First-principles data

When an O atom (in C5H13OSi; bonded to C and Si; accepting 2 H bonds from O) of the adsorbed product of the step O-SiMe2(NMe2)* + iPrOH → O-SiMe2(OiPr)* + HNMe2 (earlier: SiMe2(NMe2)2 binds at O-H and loses NMe2 as HNMe2) on α-cristobalite SiO2(101) with 4.9 Q³ silanols/nm² (0.61 nm⁻² coverage) is calculated with r2SCAN ΔSCF on r2SCAN+rVV10 geometries (remark: its lab check passed, but had no case like this; the product may have lower forms), the O 1s XPS binding energy referred to the vacuum level of the surface before adsorption and calibrated to a single measured peak is 538.10 eV, the ΔBE(O 1s) vs. the substrate peak is 0.12 eV, the O 1s XPS shift due to initial-state effects, measured from the substrate's own peak is 0.46 eV and the final-state contribution to the O 1s core-level shift relative to the substrate peak is -0.34 eV. When a surface O atom (bonded to 4 Al; level with the adsorbate-free surface's top heavy atom) beside reacted SiI4 (split into I3Si (on Al and O) and I (on Al)) on bare α-Al2O3(0001) (coverage 0.73 per nm²) is calculated with HSE06 ΔSCF on r2SCAN+rVV10 geometries (remark: its lab check passed, but had no case like this; other products may be lower), the O 1s XPS binding energy referred to the vacuum level of the surface before adsorption and calibrated to a single measured peak is 536.28 eV and the ΔBE(O 1s) vs. the substrate peak is 1.04 eV. When an O atom (bonded to C and Al, and to Hf of the surface) of intact adsorbed AlMe2(OiPr) on hydroxylated monoclinic HfO2(-111), with 2.3 terminal OH and 2.3 bridging OH per nm² (coverage 0.76 per nm²) is calculated with HSE06 ΔSCF on r2SCAN+rVV10 geometries (remark: its lab check passed, but had no case like this), the O 1s XPS binding energy referred to the vacuum level of the surface before adsorption and calibrated to a single measured peak is 536.33 eV and the ΔBE(O 1s) vs. the substrate peak is 1.13 eV.